Computed values

potassium hexafluoropalladate(IV) (P-3m1), Vac_F (q = 0), 27-atom cell, from the pure elements / DFT (PBEsol) / E_form: 2.8 eV
(110)-oriented Y3Pd2Al surface (P4/mmm), 9.8 Å film / WC (remark: doubtful: it includes the strain energy of another functional's geometry) / surface energy σ: 1.3 J m⁻²
Ba2Cu3O5 (Cmmm), Vac_O (q = 0) (site 3 of 3), 50-atom cell, from the pure elements / HSE06 hybrid DFT (remark: doubtful: it includes the strain energy of another functional's geometry) / E_form: 1.5 eV
VAu8 (I4/mmm), (001) surface, 4.0 Å film / HSE06 hybrid DFT (remark: not the ground state) / calculated electronic band gap: 0.0 eV
Fe4Pd3Ni (C2/m), (010) surface, 6.8 Å film / HSE06 hybrid DFT / calculated electronic band gap: 0.0 eV
ordered NbPdSi0.75Ge0.25 (Pm) / r2SCAN meta-GGA / volume: 15 Å3/atom
Ba4Ag3Cu (Pmm2), Vac_Ba (q = 0) (next to 3 Ag and 4 Cu), 32-atom cell / HSE06 hybrid DFT / density of states within about 0.4 eV of the Fermi energy: 0.612 states/eV per atom
(010)-oriented MnNi5 surface (Cmmm), 5.2 Å film / HSEsol (remark: doubtful) / vacuum work function: 4.3 eV
CoCuAu2In2 (C2/m) / PBEsol+DMFT / calculated electronic band gap: 0.0 eV
SrAuAs (P6_3/mmc), Ge_As, 1 in 8 / DFT-LDA (remark: doubtful: it includes the strain energy of another functional's geometry) / substitution energy E_sub: 0.7 eV
(100)-oriented Hf2Nb2CN2 surface (Imm2), 6.6 Å film / r2SCAN meta-GGA / calculated electronic band gap: 0.0 eV
(10-10)-oriented tin arsenide surface (P6_3/mmc), 3.4 Å film / DFT (PBEsol) / surface energy σ: 0.6 J m⁻²